Simulation summary

## FeIr6Ga5 (Immm, no. 71)
r²SCAN results
mean Fe Bader volume: 9.3 Å3
mean Ir Bader volume: 17.9 Å3
mean Ga Bader volume: 9.7 Å3

## CaLa3Zn4 (P4/mmm)
r²SCAN results
G-modulus: 27.1 GPa
elastic modulus: 68.0 GPa
Poisson's ratio σ: 0.25
ρ: 5.73 g/cm³
hydrostatic bulk modulus: 46.2 GPa
universal anisotropy index (5G_V/GR + KV/KR − 6): 0.39

## Ru(NH3)2(NO)Cl3 (P21/c, no. 14), 99Ru Mössbauer parameters
r2SCAN+rVV10 results
isomer shift at Ru nuclei with respect to a metallic Ru absorber: -0.25 mm/s
Ru Mössbauer quadrupole coupling constant e²qQ: 0.66 mm/s
EFG Vzz (Ru): 8.51 ×10²¹ V/m²
electric field gradient asymmetry η at the ruthenium nucleus: 0.28

## LaYAg2 (P4/mmm, no. 123)
r²SCAN results
hydrostatic bulk modulus: 62.3 GPa